DFT results

Compound	Symmetry	Case	Method	Remark	Result
baddeleyite (zirconia)	-	nitrogen interstitial, total magnetic moment 0 μB for q = +3 and 1 μB for q = +2	DFT (r2SCAN)	such energies were too low in their lab check	vertical optical emission energy, conduction band to defect, charge +3 before capture 2.50 eV
monoclinic gallium oxide	-	gallium vacancy complexed with sulfur on the oxygen site, Ga site: 4-fold O coordination, mean distance 1.84 Å, O site: 3-fold Ga coordination, mean distance 1.87 Å, net moment 0 μB (q = +3) and 1 μB (q = +2)	DFT (r2SCAN)	it has rearranged away from the named sites; the same atoms are lower as another defect; one charge is never the lowest (negative U); the host also self-traps holes; such energies were too low in their lab check	Eem for hole capture at q = +2 (vertical, if radiative) 0.86 eV
InGaZnO4 (IGZO)	P2/m	nitrogen on the oxygen site complexed with lithium on the zinc site, with an ordered cation distribution, O site with local environment 2 Ga + 2 Zn, mean neighbour distance 2.03 Å, net spin moment 0 μB when the charge is 0 and 1 μB when it is -1, in a metastable geometry when it is 0	DD-r2SCAN	one charge is never the lowest (negative U); a lower electronic state was found; such values missed their lab check	vertical optical emission energy, conduction band to defect, charge 0 before capture 2.63 eV; vertical photoionization energy for hole emission from charge state 0 1.45 eV
anatase titanium dioxide	-	yttrium on the titanium site, total magnetic moment 2 μB for q = +1 and 1 μB for q = 0	hybrid DFT (HSE06)	the same atoms are lower as another defect; such energies were too low in their lab check	vertical optical emission energy, conduction band to defect, charge +1 before capture 1.24 eV
alpha-quartz SiO2	P3221	Ge on Si's site next to interstitial Na, net spin 1 μB at charge 0 and 0 μB at charge -1, in a metastable form at charge -1	DD-r2SCAN	one charge is never the lowest (negative U); such values missed their lab check	vertical optical emission energy, conduction band to defect, charge 0 before capture 1.22 eV; optical ionization energy (vertical) for electron detrapping from charge -1 5.16 eV; Eem for hole capture at q = -1 (vertical, if radiative) 5.42 eV; vertical photoionization energy for hole emission from charge state 0 9.36 eV
Si2N2O	Cmc21	Mn on Si's site, net spin 2 μB at charge +1 and 3 μB at charge 0	hybrid DFT (HSE06)	such energies were too low in their lab check	vertical optical emission energy, conduction band to defect, charge +1 before capture 4.55 eV; optical ionization energy (vertical) for electron detrapping from charge 0 6.53 eV; Eem for hole capture at q = 0 (vertical, if radiative) 0.07 eV; vertical photoionization energy for hole emission from charge state +1 2.04 eV
bixbyite In2O3	Ia-3	Ga on In's site next to a vacancy of In, on the In site with 6 O neighbours at a mean 2.19 Å and the In site with 6 O neighbours at a mean 2.19 Å, net spin 3 μB at charge +2 and 2 μB at charge +1	HISS	the same atoms are lower as another defect; such values missed their lab check	vertical optical emission energy, conduction band to defect, charge +2 before capture 1.17 eV
diamond cubic silicon	Fd-3m	fluorine interstitial complexed with substitutional zinc, total magnetic moment 2 μB for q = +1 and 1 μB for q = 0	DD-r2SCAN	the spin is unsure; such values missed their lab check	vertical optical emission energy, conduction band to defect, charge +1 before capture 0.95 eV; vertical photoionization energy for hole emission from charge state +1 0.19 eV